First-principles data

Be4RuGe in F-43m / MACE-MPA-0 (machine-learned potential) (remark: without LO-TO splitting) / ω_max(Γ): 674 cm⁻¹
Cu2CrSe4 in Ama2 / r2SCAN+rVV10 / DOS within ~0.4 eV of EF: 0.573 states/eV per atom / spin polarization near EF: 28.70 % / largest atomic spin magnetic moment: 2.150 μ_B